DFT results

crystal	symmetry	system	theory	result
HfAs2S2	R-3m	temperature: 300	HSE06+D3	HSE06-BTE ratio of four-phonon to total scattering for heat-conducting modes at T = 300 K 14.0 %; Λ at κ_cum/κ_L = 0.5 (HSE06 phonon BTE, 300 K) 85.6 nm
ZnCoSe2	P-4m2	temperature: 300	HSE06	HSE06-BTE ratio of four-phonon to total scattering for heat-conducting modes at T = 300 K 12.8 %; Λ at κ_cum/κ_L = 0.5 (HSE06 phonon BTE, 300 K) 123.3 nm
LaAgRu4O12	C2/m	temperature: 300	HSE06	HSE06-BTE ratio of four-phonon to total scattering for heat-conducting modes at T = 300 K 13.3 %; Λ at κ_cum/κ_L = 0.5 (HSE06 phonon BTE, 300 K) 7.6 nm
CoCr(BO3)2	R-3	temperature: 300	HSE06	HSE06-BTE ratio of four-phonon to total scattering for heat-conducting modes at T = 300 K 2.0 %; Λ at κ_cum/κ_L = 0.5 (HSE06 phonon BTE, 300 K) 89.1 nm
RbCrVO3F3	P21/m	temperature: 300	HSE06	HSE06-BTE ratio of four-phonon to total scattering for heat-conducting modes at T = 300 K 13.3 %; Λ at κ_cum/κ_L = 0.5 (HSE06 phonon BTE, 300 K) 1.4 nm
CoF2	Pa-3	temperature: 300	HSE06	HSE06-BTE ratio of four-phonon to total scattering for heat-conducting modes at T = 300 K 6.4 %; Λ at κ_cum/κ_L = 0.5 (HSE06 phonon BTE, 300 K) 12.5 nm
CuPdO2	I4122	temperature: 300	HSE06	HSE06-BTE ratio of four-phonon to total scattering for heat-conducting modes at T = 300 K 8.0 %; Λ at κ_cum/κ_L = 0.5 (HSE06 phonon BTE, 300 K) 231.3 nm; increase in lattice thermal conductivity on isotopic purification at 300 K (HSE06) 6.8 %
WBO3	R-3c	temperature: 300	HSE06	HSE06-BTE ratio of four-phonon to total scattering for heat-conducting modes at T = 300 K 3.0 %; Λ at κ_cum/κ_L = 0.5 (HSE06 phonon BTE, 300 K) 74.7 nm
NiO(OH)	Pnma	temperature: 300	HSE06	HSE06-BTE ratio of four-phonon to total scattering for heat-conducting modes at T = 300 K 7.2 %; Λ at κ_cum/κ_L = 0.5 (HSE06 phonon BTE, 300 K) 47.0 nm; increase in lattice thermal conductivity on isotopic purification at 300 K (HSE06) 4.3 %
ZnMn2TaON3	Cm	temperature: 300	HSE06	HSE06-BTE ratio of four-phonon to total scattering for heat-conducting modes at T = 300 K 10.4 %; Λ at κ_cum/κ_L = 0.5 (HSE06 phonon BTE, 300 K) 67.3 nm
MgMn2Se2S	P3m1	temperature: 300	HSE06	HSE06-BTE ratio of four-phonon to total scattering for heat-conducting modes at T = 300 K 18.2 %; Λ at κ_cum/κ_L = 0.5 (HSE06 phonon BTE, 300 K) 62.1 nm
Mo2AsTe4	P-3m1	temperature: 300	HSE06+D3	HSE06-BTE ratio of four-phonon to total scattering for heat-conducting modes at T = 300 K 6.4 %; Λ at κ_cum/κ_L = 0.5 (HSE06 phonon BTE, 300 K) 78.4 nm
Sc3TaO7	C2/m	temperature: 300	HSE06	HSE06-BTE ratio of four-phonon to total scattering for heat-conducting modes at T = 300 K 6.8 %; Λ at κ_cum/κ_L = 0.5 (HSE06 phonon BTE, 300 K) 39.3 nm
La2W3O12	C2/c	temperature: 300	HSE06	HSE06-BTE ratio of four-phonon to total scattering for heat-conducting modes at T = 300 K 11.1 %; Λ at κ_cum/κ_L = 0.5 (HSE06 phonon BTE, 300 K) 18.3 nm
ErCu3FeTi3O12	R-3	temperature: 300	HSE06	HSE06-BTE ratio of four-phonon to total scattering for heat-conducting modes at T = 300 K 19.0 %; Λ at κ_cum/κ_L = 0.5 (HSE06 phonon BTE, 300 K) 1.4 nm
Ba3SrGa3Al3O12Te	R3	temperature: 300	HSE06	HSE06-BTE ratio of four-phonon to total scattering for heat-conducting modes at T = 300 K 13.1 %; Λ at κ_cum/κ_L = 0.5 (HSE06 phonon BTE, 300 K) 13.7 nm